Simulation summary

With TM, we obtain for a (100) film of Ca<sub>4</sub>GeS<sub>5</sub> (about 9 Å thick (on the ordered crystal's own axes), with Zn for the outermost Ca) an electron affinity of 3.2 eV. With PBEsol, we obtain for GaZn<sub>2</sub>Au (space group P4/mmm) a formation energy of -0.1 eV per atom. Calculations on an AlIr<sub>2</sub>HfSr(100) slab (space group I-4m2) (12.7 Å film) with PBEsol yield a density of states within about 0.2 eV of the Fermi level of 0.539 states/eV per atom. With r²SCAN, we obtain for a HgNaRb<sub>2</sub>F<sub>6</sub>(100) slab (space group I4/m) (9.2 Å film) a density of states within about 0.2 eV of the Fermi level of 0.893 states/eV per atom. Calculations on a neutral K interstitial in dipotassium diselenide (space group P-62m) (36-atom cell) with DD-r²SCANH (remark: doubtful) yield a net spin moment of the cell of 1 μB. With r²SCAN, we obtain for a neutral Cu interstitial in ZnAg<sub>2</sub>CaF<sub>8</sub> (space group C2/m) (24-atom cell, from the pure elements) a formation energy of -2.4 eV. With HSE06, we obtain for substitutional S on the O site (site 3 of 4) in BiY<sub>3</sub>O<sub>7</sub> (space group Cmcm) (1 in 28) a computed widest gap near the Fermi level of 2.518 eV and a computed gap between filled and empty levels of 2.518 eV. With LDA, we obtain for substitutional Ir on the Co site in L21 AlCo<sub>2</sub>Mn (1 in 16) (remark: doubtful: it includes the strain energy of another functional's geometry) a substitution energy of -0.2 eV.